MnRuIr₆ (space group P6̄m2); r²SCAN (remark: metallic, and in good metals electrons carry most of the heat); B/G: 2.06; P-wave velocity VP: 5.26 km s⁻¹; transverse speed of sound: 2.86 km s⁻¹; Debye-averaged speed of sound: 3.19 km s⁻¹; Debye temperature TD: 394 K; glass limit of κ_lat: 1.1 W/(m K)
La8RuAl2 (space group C2/m); r²SCAN (remark: metallic, and in good metals electrons carry most of the heat); B/G: 2.39; P-wave velocity VP: 3.22 km s⁻¹; transverse speed of sound: 1.67 km s⁻¹; Debye-averaged speed of sound: 1.86 km s⁻¹; Debye temperature TD: 178 K; glass limit of κ_lat: 0.37 W/(m K)
TaVP (space group Pnma); r²SCAN (remark: metallic, and in good metals electrons carry most of the heat); B/G: 1.90; P-wave velocity VP: 6.23 km s⁻¹; transverse speed of sound: 3.46 km s⁻¹; Debye-averaged speed of sound: 3.86 km s⁻¹; Debye temperature TD: 479 K; glass limit of κ_lat: 1.3 W/(m K)
MgTiIn2 (space group P4/mmm); r²SCAN (remark: metallic, and in good metals electrons carry most of the heat); B/G: 1.41; P-wave velocity VP: 4.76 km s⁻¹; transverse speed of sound: 2.88 km s⁻¹; Debye-averaged speed of sound: 3.18 km s⁻¹; Debye temperature TD: 347 K; glass limit of κ_lat: 0.79 W/(m K)